1. H interstitial at the (110) twin boundary in MnP-type NiSi, one solute atom per 0.68 nm²: GGA-PBEsol (remark: not checked against measurements) segregation energy from an interstitial site in bulk NiSi (negative if bound) (most stable site) -0.05 eV